Calculated properties

When a single Mo adatom on Ru(0001) with Ta in a quarter of its top layer is calculated with r²SCAN+rVV10 (remark: the added element's arrangement is assumed), the distance to the nearest Ru atom (at the easiest hop's saddle) is 2.19 Å, the height above the clean surface's outermost atom (at the easiest hop's saddle) is 1.77 Å, the Bader charge (at the easiest hop's saddle) is 0.24 e and the magnitude of its Hirshfeld spin moment (at the easiest hop's saddle) is 0.00 μB.